{"compound": "reaction Al(acac)I2* → Al(acac)I* + I* on Al/Cu-terminated η2-CuAl(001) (axes b < c < a)", "system": "acac: acetylacetonate", "method": "optB88-vdW//rev-vdW-DF2", "remark": "this method puts whole depositions too far uphill", "surface reaction energy ΔE, each adsorbate in its own cell [eV]": -0.66}
{"compound": "diamond (carbon)", "system": "Be_C–Sn_C complex, charge -1, spin 1/2, about C3v symmetry, nucleus: C with 3 C at 1.50 to 1.51 Å and 1 Sn at 1.93 Å, 3.3 Å from the atom with the most spin, mean of 3 alike", "method": "PBEsol on HSE06 geometries", "isotropic ¹³C hyperfine coupling constant [MHz]": 13.4, "b(¹³C) (where A∥ = a + 2b) [MHz]": 2.63, "spin-up minus spin-down electron count in the atom's Voronoi cell [electrons]": 0.023}
{"compound": "vapor-phase conversion of YCl3 and SiH2Cl2 into YHCl2 and SiHCl3 by exchange of ligands", "method": "transition-state theory with Eckart tunneling on r²SCAN-D4//ωB97X-D3(BJ)", "remark": "not checked against measurements; in ωB97M-V at 300 °C it's limited by the products' separation, so only an upper bound", "log10 rate constant (cm3 molecule-1 s-1, 100 °C, high-P limit)": -28.8, "log10 rate constant (cm3 molecule-1 s-1, 200 °C, high-P limit)": -24.5, "log10 rate constant (cm3 molecule-1 s-1, 300 °C, high-P limit)": -21.7, "log10 rate constant (cm3 molecule-1 s-1, 400 °C, high-P limit)": -19.7}
{"compound": "amorphous indium zinc oxide with an atomic In:Zn ratio of 2:1", "system": "In atom (neighbours O at 2.05, 2.11, 2.12, 2.20 and 2.33 Å; nearest metal Zn at 3.03 Å; 2.74 Å from the defect) at interstitial H (charge +1; as a hydroxyl; nearest metals In at 2.6 Å, In at 2.6 Å, In at 2.7 Å, Zn at 2.8 Å and Zn at 2.9 Å)", "method": "LAK on r²SCAN geometries", "remark": "such values missed their lab check, which had only other elements; a learned potential made the glass", "¹¹⁵In nuclear quadrupole coupling constant (C_Q) [MHz]": 283, "EFG asymmetry parameter η": 0.70}
{"compound": "6-layer stack of MoS2 in AbA CaC AbA CaC AbA BcB stacking", "system": "sites lettered from the bottom, anions in capitals", "method": "rev-vdW-DF2", "remark": "not checked against measurements", "avg. ESP at layer 2 atoms minus avg. ESP at layer 1 atoms (bottom-up numbering) [mV]": 70.4, "avg. ESP at layer 3 atoms minus avg. ESP at layer 2 atoms (bottom-up numbering) [mV]": -60.4, "avg. ESP at layer 4 atoms minus avg. ESP at layer 3 atoms (bottom-up numbering) [mV]": 60.6, "avg. ESP at layer 5 atoms minus avg. ESP at layer 4 atoms (bottom-up numbering) [mV]": -62.4, "avg. ESP at layer 6 atoms minus avg. ESP at layer 5 atoms (bottom-up numbering) [mV]": -71.6}
{"compound": "PdSi (palladium monosilicide)", "space_group": "Pnma", "system": "isolated [100] wire in vacuum, 0.45 nm in diameter,, 6 atoms per repeat, as Pd3Si3", "method": "PBEsol on rescaled r²SCAN geometries", "remark": "this method missed its lab check on elements' work functions; partly reconstructed from the ideal cut; counted from a Fermi level inside its gap", "work function [eV]": 4.39}
{"compound": "gaseous Ni(MeCp)H", "system": "name: hydrido(methylcyclopentadienyl)nickel", "method": "G0W0@ωB97X-D3(BJ)//ωB97X-D3(BJ)", "remark": "not checked against measurements", "BE of occupied level 19 (levels counted from the highest, degeneracies grouped) [eV]": 13.7, "BE of occupied level 20 (levels counted from the highest, degeneracies grouped) [eV]": 14.0, "BE of occupied level 21 (levels counted from the highest, degeneracies grouped) [eV]": 14.2, "BE of occupied level 22 (levels counted from the highest, degeneracies grouped) [eV]": 14.4, "BE of occupied level 23 (levels counted from the highest, degeneracies grouped) [eV]": 14.8, "BE of occupied level 24 (levels counted from the highest, degeneracies grouped) [eV]": 17.0}
{"compound": "non-crystalline In–Ga–Zn oxide with [In]:[Ga]:[Zn] = 2:1:3", "system": "O atom (bonded to 3 In and 1 Ga; 2.83 Å from the defect) at an O vacancy holding one H (charge -1; as H on metal; the missing O was bonded to 2 In, 1 Ga and 1 Zn; nearest metals In at 2.0 Å, In at 2.2 Å, Zn at 2.5 Å, Ga at 3.0 Å and Zn at 3.1 Å)", "method": "HSE06 on r²SCAN geometries", "remark": "such values missed their lab check; a learned potential made the glass; metals trap two of the electrons, and in HSE06 such forms are almost never as stable as charge +1; the sign means little, as η is near 1", "C_Q(¹⁷O) [MHz]": 3.17}
{"compound": "a rearranged form of fluorinated α-Al2O3(1-102), with terminal F and bridging F, after adsorbing 1.6 HF per nm²", "system": "1.22 nm² cell", "method": "r²SCAN+rVV10", "remark": "a rebuilt layer, which a real surface needn't reach", "highest occupied energy level in the top half of the slab with respect to vacuum [eV]": -8.84, "LUMO energy of the top half of the slab with respect to the vacuum level [eV]": -2.61}
{"compound": "Ti₂CN", "space_group": "I4₁/amd", "system": "substitutional Mn impurity at the C site, an ordered alloy", "method": "optB86b-vdW on r²SCAN geometries", "remark": "not checked against measurements", "dissolution energy of Mn with bulk Mn and diamond as reference states [eV]": 5.57}
{"compound": "reaction Hf(N(CH3)2)(NH3)(Cp)* → Hf(HN(CH3)2)(NH2)(Cp)* on Hf/N-terminated HfN(100)", "method": "optB88-vdW//rev-vdW-DF2", "remark": "this method puts whole depositions too far uphill", "surface reaction energy ΔE, each adsorbate in its own cell [eV]": -0.18}
{"compound": "MoCl5* + SiCl3* → MoCl4* + SiCl4* over the Si-terminated (10-11) surface of the hexagonal polymorph of MoSi2", "method": "harmonic transition-state theory on rev-vdW-DF2", "remark": "this method missed its lab check on barriers; the surface itself rearranges; further bonds break past the saddle", "log10 of the forward rate constant in s⁻¹ at 200 °C, per site at unit coverages": 3.1, "log10 of the forward rate constant in s⁻¹ at 300 °C, per site at unit coverages": 4.8, "log10 of the forward rate constant in s⁻¹ at 400 °C, per site at unit coverages": 6.0, "base-10 logarithm of the per-site reverse rate constant in s⁻¹ at 300 °C and unit coverages": 5.3}